When the Langmuir–Hinshelwood step cyclo[CH(O)CH2CHCHCHCH2CH2CH](a) + O(a) → cyclo[CH(O)CH2CHCHCHCHCH2CH](a) + OH(a) over Cu(111) is calculated with rev-vdW-DF2 (remark: not checked against measurements), the reaction energy with each species adsorbed separately is -0.43 eV.
When substitutional iridium in cubic Rh (elemental rhodium) [No. 225] is calculated with LAK + defect scattering theory (remark: spin-orbit coupling would change it), the residual resistivity per atomic percent in the dilute limit is 0.206 μΩ cm per at.%.
We ran r2SCAN+rVV10 on NiCp2 adsorbed on fluorinated α-Al2O3(0001), with 15.3 bridging F per nm² (undissociated, 0.73 molecules/nm²) and found that its E_def,surf is 0.00 eV, its adsorbate preparation energy is 0.00 eV, its interaction energy between the deformed adsorbate and the deformed surface is -0.41 eV and its adsorption energy contribution from nonlocal vdW correlation is -0.33 eV.
We ran DFT-PBEsol on P42/nmc tetragonal ZrO2, Al on 6.25% of cation sites, compensating O vacancies on 1.56% of O sites (in-plane lattice fixed to the polar phase's (111) plane at 0% biaxial strain, most stable orientation of this phase, one Zr30Al2O63 special quasirandom structure) (remark: not checked against measurements) and found that its shortest pseudocubic lattice parameter is 5.057 angstrom, its pseudocubic lattice parameter b_pc, with a_pc ≤ b_pc ≤ c_pc is 5.064 angstrom and its maximum pseudocubic lattice parameter is 5.196 angstrom.
We ran r2SCAN-D4/SMD//B3LYP-D4 on the splitting of the silicon model compound Si(SiH3)(OH)F-SiH3 at the Si-Si bond by the HF2⁻ anion in water (with 3 extra explicit water molecules and 1 M etchant, via an associative route) (remark: this method missed its lab check) and found that its Gibbs free energy of the reactant complex relative to the separated reactants at 25 °C is 12.4 kJ/mol, its first transition-state free energy with respect to infinitely separated reactants (silicon–fluorine bond formation and hydrogen transfer, 25 °C) is 17.1 kJ/mol, its Gibbs free energy of the first intermediate (adduct) relative to the separated reactants at 25 °C is 3.3 kJ/mol, its G(TS2) − G(separated reactants) for the Si–Si bond-breaking step at 25 °C is 48.0 kJ/mol, its Gibbs free energy of the second intermediate (bond cleaved, new group on the central atom) relative to the separated reactants at 25 °C is 35.8 kJ/mol and its ΔG(separated reactants → TS3) at 25 °C with 2 H transfers in TS3 is 32.1 kJ/mol.
When an O atom (bonded to 2 In and 2 Zn; 3.54 Å from the defect) at an O vacancy holding one H (charge -1; as H on metal; the missing O was bonded to 2 In, 1 Ga and 1 Zn; nearest metals In at 1.8 Å, In at 1.9 Å, In at 2.7 Å, In at 3.3 Å and Ga at 3.6 Å) in amorphous mixed oxide of indium, gallium and zinc in the atomic proportions 5:1:3 is calculated with HSE06 on r2SCAN geometries (remark: such values missed their lab check; a learned potential made the glass; it may ionize in a larger cell; metals trap two of the electrons, and in HSE06 such forms are almost never as stable as charge +1), the NQCC C_Q for ¹⁷O is -2.41 MHz.
When a two-atom system of uncharged F and W in free space (lowest state found, classical two-body scattering using the repulsive portion of V(R), COM collision energy) is calculated with scalar-relativistic PBE0 (remark: not checked against measurements), the momentum transfer cross-section σ_mt at a collision energy of 100 eV is 2.91 Å², the momentum transfer cross-section σ_mt at a collision energy of 300 eV is 1.81 Å², the momentum transfer cross-section σ_mt at a collision energy of 1000 eV is 0.971 Å² and the momentum transfer cross-section σ_mt at a collision energy of 3000 eV is 0.480 Å².
When wurtzite Al0.75Sc0.25N with B on 8.33% of the cation sites (stress-free, one quasi-random Al32Sc12B4N48 cell, uniform polarization reversal through the layered hexagonal structure) is calculated with DFT-r2SCAN, the half the switched polarization along c is 122.6 μC cm⁻².
We ran DFT-PBEsol on polar orthorhombic (Pca21) ZrO2 with Ti on 6.25% of the cation sites (clamped to the polar phase's (111) plane at 0% biaxial strain, in its own lowest orientation, one quasi-random Zr30Ti2O64 cell) (remark: not checked against measurements) and found that its ΔE relative to the polar Pca2_1 film is 0.0 meV per formula unit.
We ran ωB97X-D3(BJ) on the transition state of the gas-phase oxygen transfer Co(CO)3 + N2O → CoO(CO)3 + N2 (quartet path) and found that its length of the breaking N–O bond is 1.24 angstrom, its Mayer bond order of the breaking N–O bond is 1.48, its d(Co–O) of the forming bond is 3.20 angstrom and its MBO(Co···O) for the bond being formed is 0.07.
We ran rev-vdW-DF2 on the reaction Ir(CH2CHCH2)* + O* → Ir(CH2CHCH)* + OH* on Ir(211) (remark: this method missed its lab check) and found that its E_TS − E_IS, with the reactants adsorbed separately as the initial state is 1.40 eV.
We ran rev-vdW-DF2 on r2SCAN+rVV10 geometries on single Ir atom on freestanding 1H-MoS2 monolayer with an S divacancy formed by removing the top and bottom S atoms of one column (remark: not checked against measurements; leaving the opening costs more) and found that its trans-sheet penetration energy barrier measured from the as-landed position is 1.83 eV.
When slip by 1/2[1-11] on (110) in Ta [Im-3m] (under 3% compressive strain along the plane's normal, counting the work against that constant stress) is calculated with DFT-r2SCAN, the modulus of the Burgers vector for this slip is 2.862 angstrom.
We ran rev-vdW-DF2//r2SCAN+rVV10 on the reaction HfCp2Cl2 → Hf(C5H5)2Cl* + Cl* (HfCp2Cl2 = dichlorobis(cyclopentadienyl)hafnium) at a full inhibitor layer of (dimethylamino)trimethylsilane (bound by SiMe3(NMe2) → SiC5H14N* + ½ H2; 2.0 per nm²) on bare W(110) slab (in-plane cell area 1.48 nm²) (remark: not checked against measurements; a product has no bond to the surface, and might desorb; the inhibitors move aside, over an unknown barrier) and found that its energy of the adsorbed products relative to the separated reactants is 0.05 eV.
We ran DFT-HSE06 on interstitial H near the Si2N2O/Si(001) interface (host a-Si2N2O, depth from interface 2: 4.5 Å, bonded neighbors: 1 N at q = +1, 2 Si at q = -1) (remark: one site in one model; one charge is only metastable; its depth differs with its charge; this method missed its lab check) and found that its thermodynamic transition level ε(+1/-1) relative to the valence band maximum of amorphous Si2N2O is 3.58 eV and its conduction band minimum of amorphous Si2N2O minus the (+1/-1) charge transition level is 1.43 eV.
When an ordered monolayer of the phosphonic acid C12H27O3P (R-PO(OH)2 → RPO3* + H2, R = dodecyl) on unmodified cobalt (0001) (Γ = 3.81 molecules nm⁻², 1/cell) is calculated with optB88-vdW on rev-vdW-DF2 geometries (remark: not checked against measurements), the SAM formation energy per molecule vs the unfunctionalized surface and gas-phase precursor (negative if exothermic) is -2.31 eV.